DFT results

Crystal, Symmetry, Theory, Remark, Formation energy [eV/atom]
EuNaInHg, P4/nmm, GGA-PBE, -, -0.35
Tm3Co2Ni2C7, "Cmcm, orthorhombic", GGA-PBE, -, 0.18
VNb2CN2, "P-6m2, hexagonal", SCAN, doubtful: it includes the strain energy of another functional's geometry, -0.93
CoNiCu2, "Imm2, orthorhombic", revTPSS, doubtful: it includes the strain energy of another functional's geometry, 0.10
CdBe3S4, P3m1, WC, -, -0.90
LaScTa2O8, "P2, monoclinic", GGA-PBEsol, doubtful: it includes the strain energy of another functional's geometry, -3.20
YGa2N3, "Cmcm, orthorhombic", r²SCAN, -, -0.63
CuPt-ordered Ga2PAs, -, PBE+D3(BJ), -, -0.35